Crystal	Space group	System	Functional	Result	lab value
tetragonal Pa₂SrO₆	P4/mmm	-	r2SCAN	calculated density 6.73 g/cm3; cohesive energy per atom 7.20 eV/atom	-
monoclinic ReVCa₂O₆	P2₁/c	-	r2SCAN+U	calculated density 6.04 g/cm3; E_compound − E_competing phases 0 meV per atom	-
tetragonal ordered Na₀.₅Li₁.₅RhBi	P4̄m2	-	r2SCAN	calculated density 7.99 g/cm3; E_compound − E_competing phases 161 meV per atom; cohesive energy per atom 2.95 eV/atom; total DOS at the Fermi energy 0.51 per eV per atom	-
TcAs	Pnma	-	r2SCAN	calculated density 9.40 g/cm3; cohesive energy per atom 4.80 eV/atom; total DOS at the Fermi energy 0.90 per eV per atom	-
tetragonal AlAcCl₆	P4̄	-	r2SCAN+rVV10	calculated density 2.89 g/cm3; cohesive energy per atom 4.23 eV/atom	-
cubic PdAcSb	F4̄3m	-	r2SCAN+rVV10	calculated density 8.86 g/cm3; E_compound − E_competing phases 109 meV per atom; cohesive energy per atom 4.84 eV/atom	-
CaNi2MnO6	C2	-	r2SCAN	calculated density 4.43 g/cm3; E_compound − E_competing phases 16 meV per atom; cohesive energy per atom 5.01 eV/atom	-
orthorhombic InSmF₆	Imma	-	PBE	calculated density 3.08 g/cm3; E_compound − E_competing phases 46 meV per atom	-
tetragonal ZnLi₂SiO₄	I4̄2m	-	r2SCAN	calculated density 3.56 g/cm3; cohesive energy per atom 5.06 eV/atom	-
HgAl2O4	P212121	-	r2SCAN	calculated density 5.70 g/cm3; E_compound − E_competing phases 95 meV per atom; cohesive energy per atom 5.11 eV/atom	-
half-Heusler SnCuMg	-	-	r2SCAN	calculated density 5.82 g/cm3; E_compound − E_competing phases -33 meV per atom; cohesive energy per atom 3.14 eV/atom; total DOS at the Fermi energy 0.33 per eV per atom	-
orthorhombic Bi₂ZnCa₂	Pmmn	-	r2SCAN	calculated density 6.26 g/cm3; E_compound − E_competing phases 15 meV per atom; cohesive energy per atom 2.82 eV/atom; total DOS at the Fermi energy 0.018 per eV per atom	-
FeZrTe	F-43m	-	PBE	calculated density 8.09 g/cm3; cohesive energy per atom 5.05 eV/atom	-
monoclinic Os₂KO₆	C2/m	-	PBE	calculated density 6.27 g/cm3; E_compound − E_competing phases 150 meV per atom; cohesive energy per atom 5.12 eV/atom	-
rhombohedral BaTl₂Te₂	R3̄m	-	r2SCAN+rVV10	calculated density 5.98 g/cm3; cohesive energy per atom 3.35 eV/atom	-
orthorhombic Mo₂KO₅	Cmmm	-	r2SCAN+U	calculated density 5.21 g/cm3; total DOS at the Fermi energy 0.13 per eV per atom	-
Cs4Fe2O3Se2	P-3m1	-	r2SCAN+rVV10	calculated density 4.60 g/cm3; cohesive energy per atom 3.99 eV/atom	-
trigonal Lu₄O₄NCl	P3̄m1	-	PBE	calculated density 8.95 g/cm3; E_compound − E_competing phases 118 meV per atom; cohesive energy per atom 6.50 eV/atom	-
I2O5	Fdd2	-	r2SCAN+rVV10	calculated density 5.09 g/cm3; E_compound − E_competing phases 75 meV per atom; cohesive energy per atom 2.66 eV/atom	I2O5 (P21/c): density = 4.98 g/cm³ (298 K)
SrNi4Si4	P42/nmc	-	r2SCAN	calculated density 5.70 g/cm3; E_compound − E_competing phases 60 meV per atom; cohesive energy per atom 4.82 eV/atom; total DOS at the Fermi energy 0.36 per eV per atom	-
trigonal FeKIO₆	P312	-	r2SCAN	calculated density 4.04 g/cm3; E_compound − E_competing phases 1 meV per atom; cohesive energy per atom 3.67 eV/atom	-
orthorhombic TlAu₅K₃	Imma	-	r2SCAN	calculated density 9.14 g/cm3; E_compound − E_competing phases -5 meV per atom; cohesive energy per atom 2.75 eV/atom; total DOS at the Fermi energy 0.275 per eV per atom	-
orthorhombic IrThAs	Pnma	no spin	PBE	calculated density 12.97 g/cm3; cohesive energy per atom 6.59 eV/atom; total DOS at the Fermi energy 0.24 per eV per atom	-
tetragonal Fe₂BaP₂	I4/mmm	-	r2SCAN	calculated density 5.35 g/cm3; E_compound − E_competing phases -122 meV per atom; cohesive energy per atom 4.44 eV/atom; total DOS at the Fermi energy 0.13 per eV per atom	-
tetragonal CrRaSi₂O₆	P4/mmm	-	r2SCAN+U	calculated density 4.80 g/cm3; E_compound − E_competing phases 2 meV per atom	-
rhombohedral Lu₃NS₃	R3c	-	r2SCAN	calculated density 7.87 g/cm3; E_compound − E_competing phases 145 meV per atom; cohesive energy per atom 5.88 eV/atom	-
cubic VAg₃S₄	P4̄3m	-	PBE	calculated density 3.83 g/cm3; E_compound − E_competing phases -28 meV per atom; cohesive energy per atom 3.56 eV/atom	-
tetragonal BiNi₂ScY₄	I4/mcm	-	PBE	calculated density 6.13 g/cm3; E_compound − E_competing phases 16 meV per atom; cohesive energy per atom 4.59 eV/atom; total DOS at the Fermi energy 1.28 per eV per atom	-
rhombohedral AlHo₃S₆	R3	-	r2SCAN	calculated density 5.22 g/cm3	-
monoclinic Fe₂Th₂Si₂C	C2/m	-	r2SCAN	calculated density 8.85 g/cm3; E_compound − E_competing phases -26 meV per atom; cohesive energy per atom 5.99 eV/atom; total DOS at the Fermi energy 0.55 per eV per atom	-
cubic W₂VNb	Fm3̄m	-	r2SCAN	calculated density 13.59 g/cm3; cohesive energy per atom 6.77 eV/atom; total DOS at the Fermi energy 0.71 per eV per atom	-
cubic BiCeBaNaO₆	F4̄3m	-	r2SCAN	calculated density 6.35 g/cm3; E_compound − E_competing phases 77 meV per atom; cohesive energy per atom 4.98 eV/atom	-